| crystal | space group | functional | volume per atom [Å³/atom] |
|---|---|---|---|
| Hf-Co-Ni-Ga compound HfCo$_2$Ni$_2$Ga$_3$ | P-4m2, no. 115 | DFT (r2SCAN) | 12.6 |